Simulation summary

At the r2SCAN level, Al2Si2O7 in C2/c, No. 15 (at 300 kelvin) shows a phonon frequency below which 50% of the heat is carried of 83 cm^-1 and a phonon frequency below which 90% of the heat is carried of 256 cm^-1.
At the r²SCAN+rVV10 level, Al5AuTe8 in P-42m, No. 111 (at 600 kelvin) shows a phonon frequency below which 50% of the heat is carried of 53 cm^-1 and a phonon frequency below which 90% of the heat is carried of 244 cm^-1.
At the r2SCAN level, Ir2MgBa3O9 in P-3m1, No. 164 (at 600 kelvin) shows a phonon frequency below which 50% of the heat is carried of 66 cm^-1 and a phonon frequency below which 90% of the heat is carried of 158 cm^-1.
At the r2SCAN level, MgO2 in Pa-3, No. 205 (at 300 kelvin) shows a phonon frequency below which 50% of the heat is carried of 168 cm^-1 and a phonon frequency below which 90% of the heat is carried of 345 cm^-1.
According to r2SCAN, Al2SrGeO6 in C2/c, No. 15 (at 300 kelvin) has a phonon frequency below which 50% of the heat is carried of 63 cm^-1 and a phonon frequency below which 90% of the heat is carried of 344 cm^-1.
According to r2SCAN, Al2Ge2O7 in C2/c (at 300 K) has a phonon frequency below which 50% of the heat is carried of 62 cm^-1 and a phonon frequency below which 90% of the heat is carried of 204 cm^-1.
At the r2SCAN level, CuTaO3F in P-1 (at 600 K) shows a phonon frequency below which 50% of the heat is carried of 57 cm^-1 and a phonon frequency below which 90% of the heat is carried of 285 cm^-1.
According to r2SCAN, double perovskite TiMgNd2O6 (at 600 kelvin) has a phonon frequency below which 50% of the heat is carried of 57 cm^-1 and a phonon frequency below which 90% of the heat is carried of 218 cm^-1.
According to r²SCAN+rVV10, PtP2O6F2 in P-3 (at 600 K) has a phonon frequency below which 50% of the heat is carried of 48 cm^-1 and a phonon frequency below which 90% of the heat is carried of 126 cm^-1.
At the r2SCAN level, GeAs2O7 in P-1 (at 600 K) shows a phonon frequency below which 50% of the heat is carried of 64 cm^-1 and a phonon frequency below which 90% of the heat is carried of 218 cm^-1.
According to r2SCAN, Sc2S3 in R-3, No. 148 (at 300 kelvin) has a phonon frequency below which 50% of the heat is carried of 65 cm^-1 and a phonon frequency below which 90% of the heat is carried of 166 cm^-1.
At the r2SCAN level, AgSrF4 in I4/mcm, No. 140 (at 300 kelvin) shows a phonon frequency below which 50% of the heat is carried of 40 cm^-1 and a phonon frequency below which 90% of the heat is carried of 151 cm^-1.